SrSbS2Cl (space group Pnma) | r²SCAN | calculated smallest direct band-gap energy E_g,dir: 1.74 eV
trigonal Mn3Ge2Te5 (space group P-3m1) | HSE06 | calculated smallest direct band-gap energy E_g,dir: 1.16 eV